{"formula": "CaCuP", "sg": "P63/mmc", "case": "(11-20) surface, 8.1 Å film", "xc": "DFT-r2SCAN", "remark": "doubtful: it includes the strain energy of another functional's geometry", "surface energy γ [J/m^2]": 1.18}
{"formula": "Pt₂GeSi", "sg": "Pmn2₁, orthorhombic", "case": "(100) surface plane, 3.6 Å film", "xc": "DFT-PBE", "remark": "doubtful: it includes the strain energy of another functional's geometry", "surface energy γ [J/m^2]": 0.81}